Relaxed structures from a DFT study of these cases:
- C on O's site with added H near the interface of amorphous SiO2 on amorphous InGaZnO4
- C on O's site near the interface of amorphous SiO2 on amorphous InGaZnO4

They can include metastable forms and reference structures, such as a clean host or a free molecule. Learned potentials proposed many of the starting structures, and made any amorphous part.

A periodic cell (CGa20In20O149Si35Zn20, charge +6), relaxed in HSE06:
245
Lattice="11 0 0 0 11 0 0 0 26.3236" pbc="T T T"
Zn 0.769 5.737 0.013
O 7.508 9.95 0.007
Si 9.145 9.963 0.065
O 6.697 1.86 0.386
O 2.352 2.237 0.436
O 9.801 6.78 0.374
Zn 8.803 1.978 0.536
O 4.676 3.709 0.46
Ga 6.161 0.129 0.603
O 9.724 0.316 0.637
O 1.954 7.359 0.558
O 2.194 10.18 0.651
In 5.452 5.652 1.041
C 9.636 7.549 1.339
O 9.554 8.828 1.281
Zn 2.873 3.863 1.472
O 1.01 4.541 1.492
O 6.568 7.454 1.483
In 1.626 0.874 1.725
Ga 2.183 8.674 1.839
O 8.951 3.291 1.986
O 6.027 10.609 2.312
Ga 10.665 3.687 2.38
O 3.913 5.35 2.498
O 9.561 7.072 2.548
Zn 5.589 8.786 2.724
O 0.242 1.901 2.777
O 6.498 4.788 2.822
O 3.692 8.414 2.755
O 2.977 0.254 3.195
Zn 7.481 3 3.203
In 7.439 6.526 3.19
O 0.963 9.094 3.251
O 5.649 2.472 3.426
O 2.851 3.232 3.567
Ga 4.754 4.044 3.582
In 5.001 0.615 3.808
O 10.75 4.725 3.927
Zn 3.926 6.856 3.875
Zn 1.643 4.743 4.145
O 8.207 1.23 4.345
O 5.828 7.308 4.338
In 10.29 8.106 4.31
In 10.295 1.04 4.372
Ga 2.102 10.152 4.371
O 5.894 10.086 4.914
Zn 7.725 10.409 4.949
Ga 2.485 2.135 5.047
O 8.584 6.769 4.952
O 9.698 9.982 5.027
O 2.514 6.211 5.05
O 1.237 0.642 5.225
O 7.581 3.879 5.436
O 4.675 4.613 5.409
In 9.491 4.761 5.506
O 2.904 9.03 5.54
O 4.02 1.31 5.589
O 10.057 2.6 5.86
Zn 6.88 6.962 5.971
O 0.165 7.325 6.021
O 1.863 3.611 6.081
Zn 4.764 9.314 6.235
In 8.074 1.965 6.342
Ga 1.986 7.661 6.376
Ga 6.02 4.074 6.474
Ga 3.156 5.018 6.509
Zn 9.976 10.283 7.067
O 7.988 10.91 7.059
O 6.089 2.342 7.165
Zn 0.413 2.47 7.193
O 6.248 8.249 7.256
Ga 4.44 1.231 7.4
O 9.437 5.418 7.468
O 2.987 6.6 7.523
O 6.606 5.453 7.628
Ga 10.271 7.122 7.663
O 4.094 10.361 7.729
O 2.598 1.653 7.883
O 9.24 8.622 7.89
O 3.896 4.125 8.046
O 1.405 8.768 7.969
Ga 7.541 9.366 7.974
O 10.907 0.651 8.079
In 1.939 10.711 8.095
O 8.454 2.696 8.352
Ga 8.025 4.564 8.574
Ga 2.492 3.221 8.812
Zn 5.717 7.138 8.777
O 0.665 3.534 8.882
O 0.373 6.575 9.028
Ga 6.73 2.002 9.126
O 5.125 1.158 9.169
In 2.321 7.377 9.417
Zn 9.723 1.49 9.562
Ga 10.826 4.971 9.689
O 6.901 9.502 9.678
Zn 4.798 4.425 9.822
O 4.297 8.136 9.758
In 4.799 10.162 9.835
O 6.588 3.694 9.913
O 8.988 5.118 10.044
O 2.468 10.659 10.179
O 7.77 1.116 10.474
O 3.21 3.15 10.522
O 3.486 5.834 10.58
O 6.285 6.493 10.583
Zn 0.806 9.871 10.872
O 10.197 10.859 10.906
In 8.225 10.074 11.141
Ga 7.954 6.079 11.291
In 2.986 1.281 11.354
O 9.766 2.597 11.439
O 0.559 5.127 11.395
Ga 4.695 6.995 11.447
O 1.488 8.192 11.374
Zn 2.424 4.551 11.644
O 4.888 0.358 11.67
In 7.703 2.801 11.822
O 9.021 7.482 11.758
O 1.253 1.723 12.3
Ga 10.536 1.18 12.391
O 4.598 8.57 12.399
O 7.592 4.763 12.525
In 0.11 6.989 12.463
Zn 10.58 3.987 12.652
O 5.842 2.587 12.867
O 7.509 9.663 12.99
Si 5.101 1.132 13.104
O 4.475 5.748 13.122
In 2.698 8.771 13.335
O 3.589 1.471 13.49
O 2.411 4.228 13.591
O 2.087 6.822 13.633
Zn 8.508 8.036 13.632
O 9.83 10.997 13.605
O 10.182 5.563 13.707
In 6.009 4.463 13.824
Ga 5.725 9.203 13.791
O 1.309 10.196 13.761
O 10.408 8.409 13.876
O 8.221 2.147 14.042
O 5.862 0.136 14.097
O 10.753 2.649 14.09
Si 3.097 5.633 14.074
Zn 7.823 0.248 14.325
In 1.879 2.279 14.33
Si 10.827 9.896 14.331
O 6.706 7.719 14.441
O 4.09 9.13 14.847
Si 9.418 2.605 15.059
Si 9.805 5.516 15.291
O 9.133 4.082 15.61
O 6.435 5.259 15.556
O 3.548 5.657 15.597
O 8.695 6.681 15.559
Si 7.054 6.717 15.715
O 10.471 10.075 15.894
O 0.15 5.705 16.131
O 9.718 1.582 16.257
O 1.943 1.987 16.257
Si 4.04 9.616 16.418
O 7.932 10.805 16.444
O 5.422 10.415 16.542
O 2.74 10.498 16.707
Si 9.546 0.06 16.784
O 4.424 3.624 16.947
Si 3.67 5.046 17.11
O 6.61 7.394 17.082
Si 6.567 0.131 17.379
Si 2.42 0.96 17.383
O 6.29 1.723 17.383
O 4.149 8.338 17.361
O 2.155 4.92 17.657
Si 0.659 5.548 17.662
Si 4.97 2.491 17.976
Si 5.291 7.408 18.032
O 3.786 1.411 18.136
O 4.585 5.958 18.077
O 0.683 7.043 18.271
O 9.853 10.826 18.319
O 1.267 0.822 18.485
O 10.619 4.597 18.453
O 6.664 10.502 18.842
Si 10.855 0.736 19.24
O 10.052 2.132 19.313
O 5.388 3.151 19.379
O 5.861 8.014 19.418
O 2.681 8.147 19.649
Si 10.333 3.655 19.734
Si 1.231 7.437 19.732
Si 6.019 9.543 19.984
O 3.119 3.987 20.397
O 4.498 9.939 20.392
O 0.244 8.455 20.499
O 9.099 4.239 20.63
O 1.397 6.064 20.553
O 0.109 0.078 20.678
O 0.634 3.573 20.668
Si 4.695 3.837 20.654
O 5.242 5.345 20.876
Si 3.399 8.875 20.908
Si 1.787 4.596 21.047
O 6.924 9.699 21.289
Si 0.65 9.744 21.403
O 2.247 9.697 21.69
O 4.056 7.674 21.807
O 4.92 2.935 21.977
Si 5.018 6.407 22.061
Si 8.772 3.957 22.176
O 7.486 3.037 22.374
O 6.495 6.93 22.403
O 1.927 4.714 22.654
O 6.165 0.772 22.818
O 10.951 9.677 22.848
Si 6.868 10.316 22.792
Si 6.115 2.366 22.895
O 10.066 3.303 22.889
O 8.956 7.97 22.879
O 8.503 5.346 23.065
Si 7.853 6.862 23.204
O 8.434 10.544 23.212
O 4.394 5.544 23.327
Si 9.517 9.384 23.463
Si 3.004 4.879 23.806
O 6.149 9.304 23.792
O 5.836 2.818 24.435
Si 10.502 3.301 24.431
O 3.067 3.432 24.549
O 0.718 2.281 24.694
O 2.817 0.633 24.816
O 7.579 6.884 24.83
O 2.425 6.013 24.89
O 2.938 8.828 24.901
O 10.738 4.859 24.963
Si 2.267 2.148 25.129
O 9.751 9.292 25.077
O 9.149 3.008 25.291
In 8.674 5.158 25.401
Si 3.014 7.366 25.606
In 6.231 8.37 25.563
Si 3.199 10.276 25.617
Si 5.989 3.176 25.985
O 4.566 7.104 26.009
O 4.749 10.259 26.108
O 6.922 4.516 26.22

A periodic cell (Ga20In20O150Si35Zn20), relaxed in r2SCAN:
245
Lattice="11 0 0 0 11 0 0 0 26.3236" pbc="T T T"
Zn 0.899 5.556 0.085
O 7.623 9.937 0.213
Si 9.275 10.084 0.206
O 6.629 1.768 0.343
O 1.809 1.946 0.419
Zn 8.62 2.064 0.366
O 10.086 6.294 0.37
O 4.466 3.42 0.534
O 2.095 7.264 0.637
O 2.119 10.095 0.648
Ga 6.164 0.028 0.712
In 5.287 5.54 1.042
O 9.697 7.417 1.088
In 0.54 0.431 1.268
O 6.435 7.39 1.42
O 8.974 3.646 1.468
Zn 2.776 3.161 1.606
O 1.179 4.424 1.639
O 10.101 9.845 1.584
Ga 2.212 8.647 1.88
Ga 10.597 3.649 2.309
O 6.074 10.628 2.442
O 3.834 5.328 2.539
O 9.478 6.975 2.453
O 10.949 1.832 2.682
O 6.462 4.681 2.766
O 3.73 8.47 2.834
Zn 5.649 8.815 2.934
In 7.474 6.448 3.056
O 2.832 0.313 3.166
O 5.447 2.409 3.345
O 1.042 8.925 3.329
Zn 7.302 2.975 3.392
Zn 1.652 4.976 3.55
Ga 4.661 4.016 3.614
O 2.757 3.236 3.682
Zn 4.014 6.835 3.83
In 4.77 0.578 3.859
O 10.733 4.587 3.896
In 10.166 8.163 4.119
O 8.081 1.323 4.224
O 5.88 7.249 4.261
Ga 2.025 10.195 4.302
In 10.24 1.071 4.457
Zn 7.583 10.419 4.729
O 2.432 6.21 4.851
O 8.577 6.647 4.883
O 5.735 10.015 4.881
O 9.555 10.032 4.902
Ga 2.402 2.185 5.192
O 1.219 0.622 5.396
O 4.641 4.685 5.371
In 9.364 4.669 5.441
O 7.332 3.822 5.475
O 3.924 1.317 5.775
O 2.672 9.202 5.75
O 9.924 2.588 5.909
Zn 6.918 6.857 5.927
O 0.059 7.511 6.007
Ga 1.873 7.559 6.073
In 7.861 1.911 6.304
Zn 4.709 9.235 6.28
O 1.959 3.55 6.431
Ga 3.088 5.064 6.384
Ga 5.751 4.029 6.692
Zn 9.779 10.159 6.911
O 7.796 10.844 6.932
O 6.152 8.146 7.149
O 5.981 2.255 7.336
O 9.36 5.383 7.412
O 2.768 6.624 7.377
In 1.833 10.703 7.439
Ga 4.458 1.123 7.633
O 6.581 5.478 7.602
Ga 10.189 7.056 7.619
Zn 10.469 2.447 7.774
O 9.072 8.508 7.751
O 4.136 10.284 7.777
O 4.03 4.198 7.906
Ga 7.395 9.313 7.898
O 10.706 0.481 7.959
O 8.438 2.746 8.215
O 2.673 1.432 8.31
Ga 2.358 3.257 8.395
O 1.28 9.021 8.448
Ga 7.986 4.556 8.558
Zn 5.774 6.978 8.728
O 0.569 3.57 8.88
O 0.309 6.538 8.989
Ga 6.817 1.949 9.255
In 2.286 7.305 9.391
O 5.223 1.008 9.468
O 4.311 7.89 9.615
O 6.865 9.331 9.636
Zn 9.792 0.485 9.77
O 6.573 3.726 9.82
Zn 4.73 4.342 9.82
Ga 10.807 4.967 9.812
In 4.841 9.913 9.864
O 8.955 5.064 10.072
O 3.101 3.225 10.22
Zn 0.927 9.789 10.234
O 8.043 1.228 10.464
O 6.348 6.47 10.593
O 0.563 0.636 10.697
O 3.495 5.758 10.662
O 2.938 10.261 10.657
In 2.818 1.292 10.873
In 8.67 9.398 10.878
O 1.484 8.23 11.251
O 0.627 5.254 11.448
Ga 7.946 6.008 11.36
Ga 4.745 6.961 11.42
O 10.036 2.861 11.644
Zn 2.402 4.392 11.642
In 7.979 2.891 11.791
O 9.045 7.397 11.799
O 4.869 8.717 12.135
Ga 0.068 1.471 12.299
O 1.744 2.286 12.466
O 5.995 2.534 12.478
In 0.353 7.11 12.549
O 3.996 0.638 12.551
O 7.594 4.766 12.645
In 2.904 9.372 12.756
O 7.642 9.669 12.792
Zn 10.79 4.141 12.87
O 10.075 0.186 13.225
O 4.601 5.932 13.164
Si 5.116 1.446 13.36
Zn 8.054 0.378 13.611
O 2.375 4.625 13.647
O 2.324 7.277 13.591
Zn 8.59 8.103 13.64
Ga 5.88 9.37 13.624
In 5.867 4.277 13.805
O 10.27 5.744 13.775
O 10.473 8.595 13.759
O 1.46 10.412 13.794
O 6.093 0.294 13.98
Si 3.188 5.995 14.048
O 8.362 2.219 14.056
Si 10.931 10.102 14.137
O 10.975 2.758 14.293
In 2.273 2.626 14.45
O 4.449 2.567 14.381
O 6.76 7.851 14.406
O 4.209 9.358 14.633
Si 9.546 2.666 15.092
Si 9.805 5.607 15.316
O 6.42 5.314 15.433
O 9.179 4.155 15.62
O 3.559 5.878 15.624
Si 7.021 6.768 15.615
O 8.682 6.753 15.584
O 10.382 10.276 15.658
O 0.135 5.819 16.191
Si 4.116 9.744 16.214
O 1.954 2.123 16.343
O 9.696 1.69 16.37
O 5.475 10.534 16.548
O 2.832 10.641 16.596
O 7.983 10.796 16.736
Si 9.57 0.124 16.762
O 4.464 3.789 16.995
O 6.576 7.415 17.019
Si 3.676 5.198 17.095
O 4.141 8.453 17.186
Si 6.589 0.231 17.448
Si 2.522 1.046 17.372
O 6.366 1.845 17.399
O 2.167 4.977 17.658
Si 0.653 5.552 17.685
Si 5.253 7.547 17.937
Si 5.044 2.621 17.956
O 3.888 1.511 18.123
O 4.518 6.119 18.127
O 10.14 10.728 18.213
O 10.637 4.533 18.432
O 0.641 7.012 18.388
O 1.474 0.828 18.582
O 6.501 10.703 18.986
Si 0.014 0.653 19.219
O 10.139 2.015 19.283
O 5.809 8.156 19.335
O 5.45 3.255 19.384
Si 10.353 3.553 19.691
Si 1.208 7.397 19.835
O 2.666 8.104 19.751
Si 5.951 9.616 20.055
O 3.17 4.081 20.424
O 9.061 4.074 20.534
O 0.684 3.512 20.593
O 0.205 8.397 20.608
O 4.435 9.917 20.569
O 0.187 0.004 20.689
Si 4.741 3.851 20.691
O 1.359 6.037 20.68
O 5.362 5.314 21.023
Si 3.382 8.791 21.043
Si 1.784 4.548 21.081
O 6.866 9.606 21.38
Si 0.62 9.684 21.515
O 2.21 9.569 21.846
O 4.883 2.819 21.931
O 4.058 7.572 21.906
Si 8.729 3.893 22.114
Si 5.018 6.309 22.249
O 7.416 2.997 22.373
O 10.061 3.244 22.75
O 1.85 4.55 22.689
O 6.164 0.687 22.832
O 6.424 6.862 22.763
Si 6.062 2.284 22.907
O 8.535 5.32 22.866
O 10.898 9.642 22.945
Si 6.87 10.226 22.905
O 8.909 7.914 23.026
O 8.438 10.483 23.297
O 4.289 5.346 23.372
Si 7.901 6.707 23.379
Si 9.492 9.307 23.638
Si 2.872 4.756 23.893
O 6.206 9.27 23.998
Si 10.412 3.169 24.326
O 0.572 2.022 24.437
O 5.641 2.687 24.424
O 2.853 3.336 24.688
O 2.798 0.55 24.823
O 2.343 5.99 24.876
O 2.965 8.775 24.924
O 8.922 2.98 25
O 7.736 6.663 25.003
Si 2.034 1.98 25.129
O 10.862 4.539 25.066
O 9.731 9.18 25.242
Si 3.04 7.305 25.62
In 6.414 8.217 25.745
Si 3.185 10.22 25.695
In 8.695 4.918 25.914
O 4.597 6.947 25.87
Si 5.788 3.032 25.992
O 6.652 4.411 26.148
O 4.723 10.224 26.215
O 9.76 0.632 26.259

A periodic cell (Ga20In20O150Si35Zn20), relaxed in r2SCAN:
245
Lattice="11 0 0 0 11 0 0 0 26.3236" pbc="T T T"
In 8.619 4.902 0.047
O 9.89 6.701 0.142
O 7.479 9.854 0.122
Zn 0.66 5.767 0.187
O 6.621 1.724 0.427
O 1.979 1.955 0.512
Zn 8.769 1.656 0.584
O 4.538 3.502 0.574
O 2.055 7.208 0.611
Si 9.063 9.54 0.601
O 1.978 9.943 0.602
Ga 6.098 10.998 0.626
O 9.805 0.036 0.919
In 5.522 5.587 0.938
O 9.416 7.775 1.018
O 6.058 7.765 1.386
In 0.852 0.46 1.485
Zn 2.799 3.341 1.604
O 9.104 3.352 1.621
O 1.182 4.592 1.684
O 7.454 5.367 1.922
Ga 1.722 8.486 1.966
Ga 10.759 3.613 2.393
O 8.696 9.344 2.423
O 6.016 10.712 2.42
In 7.81 7.331 2.456
Zn 5.066 9.021 2.55
O 4.36 5.618 2.64
O 0.346 1.942 2.81
O 0.548 7.388 2.889
O 3.23 8.669 3.014
O 3.259 0.466 3.081
Zn 7.682 3.443 3.091
O 0.779 9.999 3.055
O 5.811 2.933 3.227
Zn 1.274 5.675 3.474
Zn 7.76 10.671 3.507
O 2.884 3.376 3.593
Ga 4.557 4.155 3.712
In 5.072 1.075 3.808
O 8.446 1.488 3.8
O 10.635 4.658 3.901
Zn 4.037 7.061 3.924
In 10.285 8.473 4.112
Ga 2.305 10.365 4.138
In 10.499 1.025 4.444
O 8.57 7.17 4.39
O 5.569 8.182 4.43
O 2.517 6.276 4.856
O 6.474 0.009 5.056
O 9.707 10.204 5.135
Ga 2.445 2.396 5.157
O 7.594 3.927 5.17
O 1.462 0.819 5.277
O 4.806 4.91 5.404
Zn 7.142 7.523 5.511
O 4.149 1.813 5.562
In 9.572 4.508 5.598
O 2.359 9.35 5.675
In 7.812 1.601 5.884
O 9.926 2.404 5.918
O 0.064 7.429 5.933
Zn 5.307 9.552 5.862
Ga 1.88 7.634 6.067
O 1.934 3.754 6.337
Ga 6.159 4.177 6.399
Ga 3.201 5.148 6.422
O 6.198 2.424 7.044
Zn 9.986 10.229 7.04
O 6.442 8.297 7.079
O 2.839 6.725 7.336
O 4.347 10.411 7.27
Ga 4.608 1.325 7.354
O 9.385 5.479 7.371
In 2.096 10.629 7.517
O 7.99 0.187 7.569
Ga 10.309 7.111 7.614
O 6.641 5.427 7.678
Zn 10.462 2.328 7.804
O 9.224 8.585 7.777
O 2.806 1.558 7.922
O 3.936 4.248 7.961
Ga 7.595 9.429 8.011
O 10.974 0.457 8.083
O 8.569 2.817 8.113
Ga 2.361 3.286 8.341
O 1.242 8.887 8.311
Ga 8.001 4.514 8.594
Zn 5.902 7.03 8.634
Ga 7.154 1.713 8.883
O 0.58 3.519 8.864
O 0.37 6.499 9
O 5.438 0.998 9.08
In 2.366 7.264 9.348
O 4.393 7.923 9.509
In 4.862 9.983 9.464
Zn 4.832 4.088 9.707
O 6.86 9.233 9.665
Zn 9.87 0.386 9.8
O 6.685 3.506 9.776
Ga 10.831 4.929 9.785
O 2.873 10.48 9.793
O 8.989 5.067 10.06
Zn 0.951 9.695 10.122
O 3.115 3.13 10.229
O 8.126 1.067 10.361
O 3.443 5.773 10.61
O 6.345 6.385 10.558
O 0.54 0.465 10.856
In 2.644 1.216 10.865
In 8.644 9.322 10.961
Ga 4.736 6.906 11.344
O 1.585 8.285 11.306
O 0.61 5.182 11.449
Ga 7.923 5.918 11.375
In 7.845 2.771 11.575
Zn 2.43 4.362 11.61
O 9.93 2.742 11.659
O 9.036 7.287 11.86
O 4.721 8.571 12.199
O 3.91 0.395 12.357
Ga 10.965 1.393 12.407
O 5.91 2.351 12.396
O 1.664 2.186 12.486
In 0.321 7.046 12.502
O 7.544 4.604 12.581
Zn 10.675 4.06 12.827
O 7.615 9.538 12.861
In 2.823 9.145 12.991
O 4.544 5.759 13.138
Si 4.985 1.255 13.223
O 9.992 0.063 13.289
O 2.324 4.495 13.639
O 2.253 7.12 13.629
Ga 5.81 9.213 13.612
Zn 7.943 0.282 13.662
In 5.824 4.087 13.741
Zn 8.563 7.972 13.712
O 10.301 5.646 13.807
O 10.462 8.482 13.795
O 5.949 0.125 13.89
O 1.403 10.331 13.894
Si 3.155 5.843 14.048
O 8.228 2.093 14.138
Si 10.864 9.998 14.201
O 4.319 2.357 14.256
O 10.865 2.615 14.257
O 6.653 7.69 14.38
In 2.178 2.526 14.463
O 4.143 9.235 14.718
Si 9.453 2.548 15.105
Si 9.761 5.505 15.322
O 6.361 5.131 15.38
O 8.593 6.633 15.513
O 9.141 4.053 15.62
O 3.496 5.774 15.636
Si 6.923 6.6 15.575
O 10.3 10.151 15.72
O 0.011 5.759 16.292
Si 4.06 9.68 16.285
O 9.671 1.601 16.401
O 1.892 2.044 16.368
O 5.409 10.511 16.539
O 2.767 10.563 16.676
Si 9.506 0.044 16.806
O 7.912 10.744 16.764
O 4.37 3.698 17.01
O 6.491 7.234 16.991
Si 3.583 5.109 17.116
O 4.118 8.404 17.271
Si 2.441 0.984 17.424
Si 6.516 0.175 17.474
O 6.289 1.788 17.46
O 2.073 4.905 17.685
Si 0.556 5.475 17.772
Si 4.961 2.561 18.004
Si 5.21 7.431 17.958
O 4.427 6.03 18.148
O 3.802 1.455 18.189
O 10.052 10.668 18.274
O 0.555 6.93 18.486
O 1.372 0.791 18.622
O 10.569 4.451 18.555
O 6.409 10.607 18.99
Si 10.923 0.591 19.286
O 5.808 8.036 19.34
O 10.034 1.947 19.393
O 5.373 3.239 19.412
Si 10.294 3.475 19.823
Si 1.108 7.305 19.942
O 2.578 7.987 19.852
Si 5.908 9.499 20.061
O 3.124 4.097 20.469
O 4.394 9.782 20.598
O 0.657 3.378 20.68
Si 4.697 3.857 20.727
O 9.067 4.035 20.74
O 0.121 8.316 20.72
O 0.118 10.923 20.745
O 1.217 5.936 20.782
O 5.345 5.308 21.065
Si 3.311 8.707 21.116
Si 1.721 4.462 21.152
O 6.87 9.513 21.354
Si 0.538 9.618 21.605
O 2.141 9.51 21.906
O 4.844 2.841 21.978
O 3.992 7.506 21.997
Si 8.704 3.911 22.322
Si 4.987 6.267 22.319
O 6.181 0.694 22.612
O 7.365 3.051 22.563
O 1.805 4.423 22.754
Si 6.814 10.221 22.838
Si 6.012 2.248 22.931
O 6.367 6.842 22.884
O 10.004 3.266 23.022
O 10.812 9.609 23.037
O 8.496 5.331 23.071
O 8.824 7.895 23.283
O 4.255 5.27 23.409
O 8.338 10.433 23.38
Si 7.812 6.683 23.602
Si 9.428 9.314 23.814
Si 2.84 4.691 23.93
O 5.943 9.401 23.896
O 5.529 2.415 24.481
Si 10.293 3.058 24.599
O 0.555 2.016 24.664
O 2.874 3.281 24.739
O 2.75 0.48 24.872
O 2.236 5.924 24.853
O 2.933 8.687 24.895
Si 2.069 1.944 25.212
O 7.494 6.702 25.201
O 8.937 2.523 25.261
O 10.569 4.457 25.431
O 9.725 9.31 25.4
Si 2.969 7.21 25.594
In 6.12 8.301 25.582
Si 3.075 10.111 25.705
O 4.526 6.833 25.798
O 6.681 4.297 25.915
Si 5.79 2.95 25.987
O 4.611 10.112 26.297
